DFT results

| compound | space group | system | method | remark | a$_{iso}$(²⁷Al) [MHz] | axial part b of the aluminum-27 hyperfine interaction (A∥ = A$_{iso}$ + 2b) [MHz] |
|---|---|---|---|---|---|---|
| wurtzite AlN | P6$_3$mc, hexagonal | substitutional Li on the Al site neighboring substitutional Ti on the Al site, charge +1, spin 1, about C1 symmetry, nucleus: Al with 4 N at 1.87 to 1.89 Å, 1.89 Å from the atom with the most spin | DFT-HSE06 | the ground state is unsure; the isotropic part lacks core polarization | -14.6 | 0.77 |
| α-Al2O3 | R-3c | Be on Al's site, charge 0, spin 1/2, about C1 symmetry, nucleus: Al with 6 O at 1.85 to 1.96 Å, 1.9 Å from the atom with the most spin | DFT-HSE06 | the isotropic part lacks core polarization | -18.4 | 1.06 |